DFT results

Cu2ZnSiSe2S2 (space group C2) was studied in DFT (r2SCAN), where its V/N equals 19.4 Å³/atom.
Within a search for surface states (r²SCAN+rVV10), Al3AsS3 (space group Pc) is found to have a calculated in-gap extent of unoccupied surface states below the bulk CBM of 0.17 eV, a calculated extension of filled surface states into the gap from the valence band edge of 0.00 eV and a calculated total extent of surface states into the band gap of 0.17 eV.
BaSn2Bi(01-15) (space group R-3m) was studied in r²SCAN+rVV10, where its γ_surf equals 0.55 J m⁻².
sodium metaniobate (space group P-1) was studied in DFT-PBEsol, where its elastic shear modulus equals 21 GPa and its E-modulus equals 53 GPa.
Li2Ta5Os3Ir3Al2Sn3(11-1) (space group C2) was studied in DFT (r2SCAN) (remark: may be polar), where its γ_surf equals 2.31 J m⁻².
Within a learned potential, on slabs that it relaxed and DFT didn't, CaTi4Sn3O12 (space group P2_1/m) is found to have an area-weighted surface energy of the Wulff shape (MLIP-relaxed slabs, no DFT relaxation) of 0.58 J m⁻², a relative area of the predominant {hkl} family on the equilibrium crystal shape (ECS), from MLIP-optimized slabs without DFT reoptimization of 32 %, a flatness of the Wulff polyhedron based on surface slabs relaxed only with a machine-learned force field of 1.57, a Wulff shape elongation (MLIP-relaxed slabs, no DFT relaxation) of 1.4 and a Wulff shape sphericity (MLIP-relaxed slabs, no DFT relaxation) of 0.86.
The (11-20) surface plane of sodium chromate(VI) (space group R-3) (alternative slab cut, spin polarization off) was studied in r²SCAN+U, where its γ_surf equals 0.38 J m⁻².
AgZnAlTe3 (space group C222_1) was studied in hybrid DFT (HSE06), where its calculated Eg equals 2.01 eV.
Ni16CoSi7O32 (space group Cm) was studied in r²SCAN+U, where its heat of formation equals -1.91 eV atom⁻¹.
Cd5Al4S11 (space group C2) was studied in r²SCAN+rVV10, where its crystallographic density Dx equals 3.70 g/cm³ and its energy of cohesion equals 3.77 eV atom⁻¹.
BaMn4FeGeP2 (space group P4/mmm) was studied in DFT (r2SCAN), where its elastic shear modulus equals 29 GPa and its E-modulus equals 75 GPa.
Within DFT (r2SCAN), Sc29S35 (space group R-3) is found to have a V/N of 19.5 Å³/atom.
Within DFT (r2SCAN), Ba10CuB5N12 (space group I-42m) is found to have a heat of formation of -1.07 eV atom⁻¹.
Sc6Hf3C6Sb2 (space group P-31m) was studied in DFT (r2SCAN), where its net spin moment equals 0.00 μB per atom.
Within DFT (r2SCAN), BaSrZrTiN4(001) (space group P4mm) (remark: may be polar) is found to have a γ_surf of 0.62 J m⁻².
Within DFT (r2SCAN), Co3Ir (space group C2/m) is found to have an elastic shear modulus of 69 GPa and an E-modulus of 186 GPa.